B3LYP-D4/C-PCM gives the fourth transition state in the aqueous cleavage of the Ge-O bond of Ge(OH)3-OGe(OH)3 (a cluster model of GeO2) by H3PO4 (1 further explicit water, etchant at 1 mol/L, associative path; at this point: Ge-O breaks) an interatomic distance r(Ge-O) for the bond to the departing group of 2.548 angstrom and an absolute value of the imaginary frequency of 35 cm-1.
B3LYP-D4/C-PCM gives the second transition state in the aqueous cleavage of the Ge-O bond of Ge(OH)3-OSiH3 (a cluster model of SiGe's oxide) by OH⁻ (6 further explicit waters, etchant at 1 mol/L, associative path; at this point: H transfer) an interatomic distance r(Ge-O) for the bond to the departing group of 1.844 angstrom and an absolute value of the imaginary frequency of 155 cm-1.
B3LYP-D4/C-PCM predicts that the intermediate in the aqueous cleavage of the Ge-O bond of Ge(GeH3)(OH)2-OGeH3 (a cluster model of germanium's native oxide) by acid hydrolysis with H3O⁺ (3 further explicit waters, etchant at 1 mol/L, associative path; at this point: adduct) has an interatomic distance r(Ge-O) for the bond to the departing group of 1.964 angstrom.
B3LYP-D4/C-PCM predicts that the second transition state in the aqueous cleavage of the Ge-O bond of GeH2(GeH3)-OH (a cluster model of germanium) by OH⁻ (3 further explicit waters, etchant at 1 mol/L, associative path; at this point: Ge-O breaks and H transfer) has an interatomic distance r(Ge-O) for the bond to the departing group of 2.402 angstrom and an absolute value of the imaginary frequency of 770 cm-1.